Calculated properties

When a substitutional Cu impurity at the Zn site in zinc silicon nitride (space group I-42d) (substituted fraction x = 1/10) is calculated with HSE (remark: doubtful), the calculated max. energy gap near E<sub>F</sub> is 2.450 eV.
We ran PBEsol+DMFT on the (001) surface of ZrCoSi (space group Pnma) (17.6 Å film) and found that its calculated E<sub>gap</sub> is 0.00 eV.
When the (010) facet of Sn<sub>2</sub>ZnSr (space group P2<sub>1</sub>/m) (slab thickness = 11.3 Å) is calculated with HSE, the workfunction is 3.92 eV.
When the (110) facet of mercuric sulfide (space group P4<sub>2</sub>/mnm) (slab thickness = 12.7 Å) is calculated with HSE, the ionization potential is 6.25 eV. As measured, HgS (phase not stated) has an ionisation energy of 5.9 eV (photoelectric threshold).